Computed values

| Formula | Space group | Method | Result |
|---|---|---|---|
| Ag4Au3Ga | Immm, orthorhombic | DFT (r2SCAN) | ħω_p (intraband, unscreened) 7.80 eV; unscreened plasma energy (minimum over polarisation directions) 7.27 eV; Q_LSP (−ε′/ε″) at 633 nm 3.3; percentage of solar radiation absorbed by an opaque slab 17 %; visible transmittance T_vis at a film thickness of 10 nm 46 %; width of the energy range where the principal components of Re ε differ in sign 0.00 eV |
| Pd2IrSe6 | C2/m, monoclinic | r2SCAN+rVV10 | ħω_p (intraband, unscreened) 3.54 eV; unscreened plasma energy (minimum over polarisation directions) 2.79 eV; lowest plasmon excitation energy 21.24 eV; Q_LSP (−ε′/ε″) at 633 nm 0.20; percentage of solar radiation absorbed by an opaque slab 41 %; visible transmittance T_vis at a film thickness of 10 nm 24 % |
| PtCuSb | Cmce, orthorhombic | DFT (r2SCAN) | ħω_p (intraband, unscreened) 4.65 eV; unscreened plasma energy (minimum over polarisation directions) 3.28 eV; lowest plasmon excitation energy 15.29 eV; Q_LSP (−ε′/ε″) at 633 nm 0.55; percentage of solar radiation absorbed by an opaque slab 34 %; visible transmittance T_vis at a film thickness of 10 nm 26 % |
| V3MoGa2C2 | P3m1, trigonal | DFT (r2SCAN) | ħω_p (intraband, unscreened) 3.83 eV; unscreened plasma energy (minimum over polarisation directions) 1.84 eV; lowest plasmon excitation energy 18.85 eV; percentage of solar radiation absorbed by an opaque slab 47 %; visible transmittance T_vis at a film thickness of 10 nm 23 %; width of the energy range where the principal components of Re ε differ in sign 0.00 eV |
| GdPdTl | P-62m | DFT (r2SCAN) | ħω_p (intraband, unscreened) 3.56 eV; unscreened plasma energy (minimum over polarisation directions) 3.00 eV; lowest plasmon excitation energy 11.29 eV; Q_LSP (−ε′/ε″) at 633 nm 0.02; percentage of solar radiation absorbed by an opaque slab 45 %; visible transmittance T_vis at a film thickness of 10 nm 28 % |
| Cu15Al4Ge | P4/mmm, tetragonal | DFT (r2SCAN) | ħω_p (intraband, unscreened) 7.57 eV; unscreened plasma energy (minimum over polarisation directions) 6.92 eV; lowest plasmon excitation energy 16.86 eV; Q_LSP (−ε′/ε″) at 633 nm 2.4; percentage of solar radiation absorbed by an opaque slab 23 %; visible transmittance T_vis at a film thickness of 10 nm 47 % |
| Sc4Pt5In | P4/mmm, tetragonal | DFT (r2SCAN) | ħω_p (intraband, unscreened) 5.98 eV; unscreened plasma energy (minimum over polarisation directions) 4.82 eV; lowest plasmon excitation energy 12.06 eV; Q_LSP (−ε′/ε″) at 633 nm 0.64; percentage of solar radiation absorbed by an opaque slab 36 %; visible transmittance T_vis at a film thickness of 10 nm 47 % |
| SrCu8As4 | I4/m | DFT (r2SCAN) | ħω_p (intraband, unscreened) 3.32 eV; unscreened plasma energy (minimum over polarisation directions) 2.44 eV; lowest plasmon excitation energy 15.12 eV; percentage of solar radiation absorbed by an opaque slab 52 %; visible transmittance T_vis at a film thickness of 10 nm 28 %; width of the energy range where the principal components of Re ε differ in sign 0.00 eV |
| NiRhIn2 | P4/mmm, tetragonal | DFT (r2SCAN) | ħω_p (intraband, unscreened) 5.26 eV; unscreened plasma energy (minimum over polarisation directions) 5.10 eV; lowest plasmon excitation energy 12.05 eV; Q_LSP (−ε′/ε″) at 633 nm 0.10; percentage of solar radiation absorbed by an opaque slab 43 %; visible transmittance T_vis at a film thickness of 10 nm 38 % |
| Rh2Zn2B | P4/mbm | DFT (r2SCAN) | ħω_p (intraband, unscreened) 4.93 eV; unscreened plasma energy (minimum over polarisation directions) 2.91 eV; lowest plasmon excitation energy 3.27 eV; transparency bandwidth above the plasmon resonance 0.00 eV; percentage of solar radiation absorbed by an opaque slab 46 %; visible transmittance T_vis at a film thickness of 10 nm 27 % |
| Y4RhAl12 | Im-3m, cubic | DFT (r2SCAN) | ħω_p (intraband, unscreened) 3.47 eV; lowest plasmon excitation energy 15.13 eV; percentage of solar radiation absorbed by an opaque slab 40 %; visible transmittance T_vis at a film thickness of 10 nm 18 %; mean ε2 over 800–2500 nm (interband only, no Drude term) 42 |
| tetragonal triuranium silicide | - | DFT (r2SCAN) | ħω_p (intraband, unscreened) 3.41 eV; unscreened plasma energy (minimum over polarisation directions) 3.20 eV; lowest plasmon excitation energy 15.79 eV; Q_LSP (−ε′/ε″) at 633 nm 0.26; percentage of solar radiation absorbed by an opaque slab 31 %; visible transmittance T_vis at a film thickness of 10 nm 13 % |
| Y3Cu2Au | P4/mmm, tetragonal | DFT (r2SCAN) | ħω_p (intraband, unscreened) 4.97 eV; unscreened plasma energy (minimum over polarisation directions) 4.61 eV; lowest plasmon excitation energy 11.95 eV; Q_LSP (−ε′/ε″) at 633 nm 0.69; percentage of solar radiation absorbed by an opaque slab 38 %; visible transmittance T_vis at a film thickness of 10 nm 55 % |
| ScAuGaAl | Pmmm, orthorhombic | DFT (r2SCAN) | ħω_p (intraband, unscreened) 6.09 eV; unscreened plasma energy (minimum over polarisation directions) 5.94 eV; lowest plasmon excitation energy 14.74 eV; Q_LSP (−ε′/ε″) at 633 nm 0.22; percentage of solar radiation absorbed by an opaque slab 37 %; visible transmittance T_vis at a film thickness of 10 nm 22 % |
| Mg5Al | P-62m, hexagonal | DFT (r2SCAN) | ħω_p (intraband, unscreened) 7.28 eV; lowest plasmon excitation energy 11.71 eV; Q_LSP (−ε′/ε″) at 633 nm 2.7; percentage of solar radiation absorbed by an opaque slab 11 %; visible transmittance T_vis at a film thickness of 10 nm 20 %; width of the energy range where the principal components of Re ε differ in sign 0.00 eV |
| NaPt5Ge2 | Immm, orthorhombic | DFT (r2SCAN) | ħω_p (intraband, unscreened) 4.40 eV; unscreened plasma energy (minimum over polarisation directions) 3.83 eV; lowest plasmon excitation energy 15.32 eV; Q_LSP (−ε′/ε″) at 633 nm 0.10; percentage of solar radiation absorbed by an opaque slab 41 %; visible transmittance T_vis at a film thickness of 10 nm 22 % |
| PuMo2Si2C | P4/mmm, tetragonal | DFT (r2SCAN) | ħω_p (intraband, unscreened) 2.51 eV; unscreened plasma energy (minimum over polarisation directions) 2.26 eV; lowest plasmon excitation energy 17.68 eV; percentage of solar radiation absorbed by an opaque slab 45 %; visible transmittance T_vis at a film thickness of 10 nm 21 %; width of the energy range where the principal components of Re ε differ in sign 0.00 eV |
| ScCu2 | I4/mmm, tetragonal | DFT (r2SCAN) | ħω_p (intraband, unscreened) 4.69 eV; unscreened plasma energy (minimum over polarisation directions) 4.11 eV; lowest plasmon excitation energy 12.90 eV; percentage of solar radiation absorbed by an opaque slab 49 %; visible transmittance T_vis at a film thickness of 10 nm 29 %; width of the energy range where the principal components of Re ε differ in sign 0.00 eV |
| Ba2Pd6GeTe | C2/m, monoclinic | DFT (r2SCAN) | ħω_p (intraband, unscreened) 2.61 eV; unscreened plasma energy (minimum over polarisation directions) 2.35 eV; lowest plasmon excitation energy 21.25 eV; percentage of solar radiation absorbed by an opaque slab 52 %; visible transmittance T_vis at a film thickness of 10 nm 28 %; width of the energy range where the principal components of Re ε differ in sign 0.00 eV |
| ScRuRhIn | F-43m, cubic | DFT (r2SCAN) | ħω_p (intraband, unscreened) 4.84 eV; lowest plasmon excitation energy 13.26 eV; Q_LSP (−ε′/ε″) at 633 nm 0.01; percentage of solar radiation absorbed by an opaque slab 47 %; visible transmittance T_vis at a film thickness of 10 nm 33 %; mean ε2 over 800–2500 nm (interband only, no Drude term) 21 |
| V12MoRu3 | P4/mmm, tetragonal | DFT (r2SCAN) | ħω_p (intraband, unscreened) 5.38 eV; unscreened plasma energy (minimum over polarisation directions) 4.93 eV; lowest plasmon excitation energy 10.74 eV; Q_LSP (−ε′/ε″) at 633 nm 0.05; percentage of solar radiation absorbed by an opaque slab 34 %; visible transmittance T_vis at a film thickness of 10 nm 13 % |
| Y2RuAuGa4 | Amm2, orthorhombic | DFT (r2SCAN) | ħω_p (intraband, unscreened) 3.69 eV; unscreened plasma energy (minimum over polarisation directions) 2.89 eV; lowest plasmon excitation energy 14.33 eV; percentage of solar radiation absorbed by an opaque slab 45 %; visible transmittance T_vis at a film thickness of 10 nm 23 %; width of the energy range where the principal components of Re ε differ in sign 0.00 eV |
| YHf5N6 | C2/m, monoclinic | DFT (r2SCAN) | ħω_p (intraband, unscreened) 7.39 eV; unscreened plasma energy (minimum over polarisation directions) 7.09 eV; lowest plasmon excitation energy 3.17 eV; transparency bandwidth above the plasmon resonance 0.13 eV; Q_LSP (−ε′/ε″) at 633 nm 9.3; percentage of solar radiation absorbed by an opaque slab 11 % |
| EuPb3 | Pm-3m, cubic | DFT (r2SCAN) | ħω_p (intraband, unscreened) 3.84 eV; unscreened plasma energy (minimum over polarisation directions) 3.74 eV; lowest plasmon excitation energy 12.53 eV; Q_LSP (−ε′/ε″) at 633 nm 1.5; percentage of solar radiation absorbed by an opaque slab 22 %; visible transmittance T_vis at a film thickness of 10 nm 21 % |